{"formula": "MgO", "sg": "Fm-3m", "measured": "static permittivity = 9.65 (periclase, at 1 MHz)", "xc": "HSE06", "static k value": 10.0}
{"formula": "HfGeO₄", "sg": "I4₁/a", "xc": "PBE0", "static k value": 15.5}
{"formula": "MgZnS2", "sg": "Pna21", "xc": "r²SCAN+rVV10", "static k value": 7.3}
{"formula": "Ag₂MnSnS₄", "sg": "I4̄", "xc": "r²SCAN, with HSE06's ε∞", "static k value": 8.5}
{"formula": "ordered Sr₀.₂₅Ca₀.₇₅O", "sg": "Pm3̄m", "xc": "r²SCAN0", "static k value": 15.8}
{"formula": "K₂Mo₃O₁₀", "sg": "C2/c", "measured": "static permittivity = 5.6 (ceramic, microwave, sintered at 520 C)", "xc": "r²SCANh", "static k value": 8.4}
{"formula": "K₂VTe₃O₁₂", "sg": "R3̄m", "xc": "r²SCAN, with HSE06's ε∞", "static k value": 25.5}
{"formula": "Sr₃TaAs₃O", "sg": "Pnma", "xc": "r2SCAN", "static k value": 12.1}
{"formula": "SrCu2GeSe4", "sg": "Ama2", "xc": "r2SCAN", "static k value": 12.2}
{"formula": "Gd₂TiO₅", "sg": "Pnma", "xc": "r²SCAN, with HSE06's ε∞", "static k value": 15.7}
{"formula": "Ga2SiTe", "sg": "I-42d", "xc": "HSEsol", "static k value": 13.8}
{"formula": "BaSi₄O₉", "sg": "P6̄c2", "xc": "r2SCAN", "static k value": 7.9}